DFT results

Calculations on a sheet of BiSb3Te6 (space group Pm) (1 layer) with r²SCAN+D4 yield an ionization energy of 5.17 eV.
With SCAN, we obtain for a (001) film of SiO2 (about 9 Å thick) an ionization energy of 8.49 eV.
Calculations on rutile HfO2 (0 0 1) (space group P42/mnm) (8.0 Å film) with PBEsol yield an ionization energy of 5.23 eV.
Calculations on NaKCl2 (11-20) (space group R-3m) (6.4 Å film) with revPBE yield an ionization energy of 5.63 eV.